[HSE06 hybrid DFT] tetragonal Hf5Te4 [I4/m, No. 87], chlorine dopant on a tellurium site (ClTe), 1 in 12: density of states within about 0.4 eV of the Fermi level = 0.403 states/eV per atom
[DFT-LDA] Pd3In2Sb [Cmcm], (110) surface, 12.2 Å film (remark: doubtful: it includes the strain energy of another functional's geometry): surface energy = 1.13 J/m²
[HSE06 hybrid DFT] tetragonal Rh4PtAl5 [P4/mmm, No. 123], neutral aluminum monovacancy (VAl) (site 2 of 3), 40-atom cell, from the pure elements (remark: doubtful: it includes the strain energy of another functional's geometry): formation energy = 2.18 eV
[HISS] MgPtPdAg [Pmmm]: density of states within about 0.4 eV of the Fermi level = 0.252 states/eV per atom